Simulation summary

## bare monoclinic HfO2(-111), reaction H2O → OH* + H* (dissociative adsorption), 1.31 nm² cell
r2SCAN+rVV10 results
remark: not checked against measurements
binding energy of the reactant to the surface (negative if bound): -1.49 eV
energy change on forming the product from the separated reactants: -1.44 eV
reaction energy from the separated reactants to the product, at the best site found: -1.73 eV

## O_i near the a-Al₂O₃/a-SiO₂ interface, defect bonded to 1 Al and 1 Si at q = +1 and to 1 Al and 1 Si at q = -2, located in amorphous SiO₂ 0.7 Å from interface 2
HISS results
remark: one site in one model; shallow levels aren't counted; the defect moves or rebonds away from this site; its depth differs with its charge
most stable defect charge state with the Fermi energy at the amorphous Al₂O₃ valence-band edge: 1 e
stable charge state at the CBM of amorphous Al₂O₃: -2 e

## an extra Ni atom in amorphous SiOCN with 11% H, charge 0, mean over cells' lowest sites
r²SCAN results
remark: not checked against measurements; the glass is a bond-switching model
solution energy referenced to bulk Ni: 1.28 eV
dissolution energy with respect to a free Ni atom: -3.31 eV

## gallium(III) nitride (GaN), Hg replacing Ga (Hg_Ga), charge 0, spin 1/2, about Cs symmetry, nucleus: Ga with 4 N at 1.92 to 1.95 Å, 4.79 Å from the atom with the most spin, mean of 2 alike
r2SCAN on HSE06 geometries results
e²qQ/h for ⁶⁹Ga: -8.09 MHz
Voronoi spin population of the atom: 0.001 electrons

## HZO (HfZrO₄) (Pc), Si–C defect pair (Si_Hf–C_O), ferroelectric orthorhombic phase with alternating (001) planes of Hf and Zr, q = +2, at the O site neighboring 2 Hf at 2.12–2.24 Å and 2 Zr at 2.15–2.26 Å
r²SCAN results
remark: such values missed their lab check, which had only other elements
Zr 3d E_B(defective) − E_B(pristine) in the initial-state picture for an atom 5.5 Å from the defect centre: 0.49 eV

## non-crystalline Ga-Zn oxide of metal composition Ga:Zn = 1:5, O atom (neighbours Zn at 1.95 Å (which has 3 O), Zn at 1.97 Å (4 O), Zn at 2.02 Å (4 O), Zn at 2.02 Å (4 O); 2.99 Å from the defect) at an O vacancy (charge 0; the missing O was bonded to 2 Ga and 1 Zn; nearest metals Ga at 1.5 Å, Ga at 1.5 Å, Zn at 2.1 Å, Zn at 3.0 Å and Zn at 3.4 Å), convolved with a 1 eV broadening function, energies calibrated on the observed peak of ZnO
r2SCAN with half a core hole results
remark: not checked against measurements; a learned potential made the glass
cross section at the 1st of 4 maxima in the O K-edge NEXAFS spectrum: 1.03 Mb
O K-edge XAS intensity at the top of peak 2 of 4 (as a cross section): 1.02 Mb
oxygen K-edge X-ray absorption cross section at peak 3 of 4: 1.01 Mb
O K-edge absorption cross section at the 4th of 4 peaks: 0.59 Mb

## cation-codoped polar orthorhombic ZrO₂ containing Ge (3.12% of cation sites) and Ce (3.12% of cation sites), fully relaxed at zero stress, one Zr₃₀GeCeO₆₄ special quasirandom structure, uniform switching path that exchanges the polar and spacer layers
r2SCAN+rVV10 results
volume per cation at the transition state: 34.13 Å3
computed VBM–CBM gap (at the transition state): 2.55 eV

## Q³ α-cristobalite SiO₂(101) surface (4.9 SiOH nm⁻²), band of the Si-O stretch of OH bonded to Si (mixed with the bend of OH bonded to Si; the lower in wavenumber of 2 such; 2 modes per cell) at the reacting site after the step O-SiH2I* + H2O → O-SiH2(OH)* + HI (earlier: SiH2I2 binds at O-H and loses I as HI), cell area 1.6 nm²
GGA-PBEsol results
remark: not checked against measurements; the product may have lower forms
IR intensity per cell from the dynamic dipole normal to the surface: 70 km/mol

## Hf diffusion along the Σ7 (21-30)[0001] symmetric tilt grain boundary in hcp Ru
RPBE results
remark: the same calculation in r2SCAN missed its lab check
segregation energy referenced to the solute's lowest-energy site in bulk Ru (negative values favor segregation): -1.86 eV

## tetragonal hafnium orthosilicate (HfSiO₄) (I4₁/amd), La–F defect pair (La_Hf–F_O), charge 0, atom: Hf with 7 O at 2.06 to 2.34 Å and 1 F at 2.43 Å, 2.4 Å from the defect
PBEsol ΔSCF on r2SCAN geometries results
remark: such values missed their lab check, which had only other elements; the frozen core may make Hf's shifts 10 to 20% too large
ΔBE(Hf 4f) vs. defect-free bulk: 0.31 eV

## Si(100)-(2×1):Cl with one Cl per dimer Si atom, one impact of a neutral 5 eV Cl atom, along the normal, straight-in line passing 1.91 Å from Si (z = −1.2 Å) and 0.14 Å from Si (z = −2.5 Å), z from the top, slab at 0 K, depth convention positive below the host's highest atom
r2SCAN molecular dynamics results
remark: one trajectory, not a mean
increase in potential energy at t = 1.3 fs: -0.28 eV
increase in potential energy at t = 13 fs: -0.26 eV
increase in potential energy at t = 24.9 fs: -0.01 eV
increase in potential energy at t = 37.2 fs: 0.38 eV
increase in potential energy at t = 50 fs: 0.46 eV
increase in potential energy at t = 62.9 fs: 0.07 eV

## β-Si3N4 (P63/m), Re on Si's site, charge +2, spin 1/2, about Cs symmetry, nucleus: Si with 4 N at 1.71 to 1.77 Å, 3.05 Å from the atom with the most spin
HSE results
remark: the isotropic part lacks core polarization
isotropic hyperfine constant a(²⁹Si): -35.2 MHz
anisotropic ²⁹Si hyperfine constant b (A∥ = a + 2b): -2.81 MHz

## thermal ALD of Rh on Rh(100) using Rh(acac)(CO)₂ and H₂O, doses: 10 Pa for 2 s then 100 Pa for 10 s, with 5 s purges, acac: acetylacetonate
a mean-field microkinetic model on RPBE//rev-vdW-DF2 (worse than guessing on published processes) results
remark: this model missed its lab check; the model has no sink for the precursor's carbon, so any that stays limits growth; saturation is unsure, as dense layers rebuild the surface; no growth of Rh, with solid C favoured; that may be false, as this functional puts deposition too far uphill
net GPC (Rh, 100 °C): 0.00 atoms/nm²
net GPC (Rh, 200 °C): 0.021 atoms/nm²

## (100)-(2×1) Si₀.₅Ge₀.₅ with one F on each dimer atom, etch step (*Si)SiF3 + *Ge-F → *Si + *Ge + SiF4(g) (SiF4 leaving, with a neighbour's F; once the site has reacted with 2 F2), Si site with initial bonds d(Si–F) = 1.56, 1.59 and 1.60 Å, d(Si–Si) = 2.34 Å, A_cell = 1.22 nm²
rev-vdW-DF2//r2SCAN+rVV10 results
remark: not checked against measurements; one random arrangement of the alloy; the atom is taken from another neighbour than the equation's
reaction energy to the separated products, at the best site found: -0.24 eV

## hexagonal boron nitride, O–O defect pair (O_N–O_N), at the measured lattice, charge -1, spin 1/2, about C1 symmetry, nucleus: B with 2 N at 1.45 to 1.48 Å and 1 B at 1.63 Å, 1.63 Å from the atom with the most spin
HSE results
remark: in a test radical the isotropic part was over 25% off the all-electron value
smallest-magnitude principal value of the ¹¹B hyperfine tensor: -6.38 MHz
intermediate-magnitude principal value of the ¹¹B hyperfine tensor: -9.39 MHz
largest-magnitude principal value of the ¹¹B hyperfine tensor: 42.7 MHz
core spin-polarisation contribution to the ¹¹B Fermi contact term: -19.3 MHz

## non-crystalline In-Zn oxide of metal composition In:Zn = 1:3, O atom (bonded to 1 In and 3 Zn; 2.85 Å from the defect) at an O vacancy (charge +2; the missing O was bonded to 1 In and 2 Zn; nearest metals Zn at 2.2 Å, In at 2.2 Å, Zn at 2.2 Å, Zn at 2.5 Å and Zn at 2.8 Å)
r²SCAN results
remark: not checked against measurements; a learned potential made the glass; without the cell's charged background, about 0.2 eV higher per unit of positive charge; with the core hole its sign may differ
initial-state O 1s core-level binding energy shift relative to the O average in the defect-free film: 0.13 eV
defect-induced initial-state shift in the O 1s binding energy of the same atom: 0.37 eV

## AlF* + H* → Al* + HF* on the Pt(111) surface
RPBE//rev-vdW-DF2 results
remark: no saddle, and the path may rise further; the top lies below the separated reactants or products
energy of the highest point on the proposed path relative to the reactants adsorbed separately: 2.20 eV

## a 6-atom Nb cluster on bare β-Mo2N(001), lowest heaped or upright form
GGA-PBEsol results
minimum Nb–Nb distance within the cluster: 2.50 angstrom
shortest bond length to surface N: 2.05 angstrom
q_B(cluster): 1.82 e
m_s of the cluster (Hirshfeld, net): 0.0 Bohr magnetons
cluster/support interaction energy with the isolated cluster kept at its adsorbed geometry (positive for attraction): 19.98 eV

## gallium(III) arsenide (GaAs), Sn–O defect pair (Sn_Ga–O_As), energetically preferred configuration in each charge state
HSE results
remark: the pair may not be bound
trap level E_t − E_v (+2/0): 0.22 eV
rate of change with pressure of E_T − E_V for the (+2/0) level: -36 meV/GPa
pressure coefficient of E_C − ε(+2/0): 154 meV/GPa

## polar orthorhombic (Pca21) HfO2 with Sr on 6.25% of the cation sites and Ta on 12.5% of the cation sites, stress-free, one quasi-random Hf26Ta4Sr2O64 cell, uniform polarization reversal with oxygen crossing the cation planes, through Pbcm
r²SCAN results
remark: not checked against measurements
switching barrier E_b: 161.0 meV per formula unit
energy difference between the reversed and initial states at fixed dopant positions: -0.1 meV per formula unit
P_sp (half the switching charge along c): 74.2 μC/cm²

## 4H-SiC(0001̄) surface with every top C atom bearing one H, once 1.0 HF/nm² have been adsorbed, 0.98 nm² surface cell
HSE06//r2SCAN+rVV10 results
remark: a rebuilt layer, which a real surface needn't reach; on the hexagonally stacked one of this polytype's two terraces; r2SCAN+rVV10 missed its lab check on level shifts
vacuum-level shift ΔE_vac from the unmodified surface, with the slab-interior potential as reference: 0.54 eV

## decomposition of TaI₂* to TaI* + I* over aluminum-terminated Al₃Ta(110) with preadsorbed carbon (9.3 atoms/nm²), surface cell area 1.4 nm²
r2SCAN+rVV10//rev-vdW-DF2 results
remark: the same calculation in rev-vdW-DF2 missed its lab check on clean surfaces' barriers; the surface itself rearranges; the layer rearranges into a lower form than its reference; a pose with a barely broken bond is lower; an adsorbed state may be short-lived; the layer has a lower arrangement that the search missed; counts from the reactant's rearranged layer; the top may be too high, as its layer is in a higher form than the reactant's; the search may have missed a lower arrangement of the layer; may include a further rebuilding of the surface
E_TS − E_IS, with the adsorbed reactant as initial state: 0.64 eV

## β-PbF₂(111) slab, reaction Pb(acac)* + F* + Sn(acac)2(g) → Pb(acac)2* + SnF(acac)(g) at a top Pb atom (originally bonded to 7 F), 1.35 nm² surface cell
ωB97M-V//r2SCAN+rVV10 results
remark: not checked against measurements; a state may be metastable; may include a rearrangement of the surface
ligand-uptake reaction energy: 0.00 eV

## bare Ir(111), surface Ir atom (bonded to H and 9 Ir, and to C of the adsorbate; 0.3 Å above the adsorbate-free surface's top heavy atom) beside the adsorbed product of the step C5H5* → C5H4* + H* (earlier: Cp is adsorbed alone), coverage 0.98 per nm²
PBEsol ΔSCF on r2SCAN+rVV10 geometries results
remark: its lab check passed, but had no case like this; the product may have lower forms
Ir 4f7/2 binding energy (referenced to the Fermi level, calibrated to one measured line): 60.58 eV
Ir 4f7/2 core-level shift with respect to the substrate line: -0.23 eV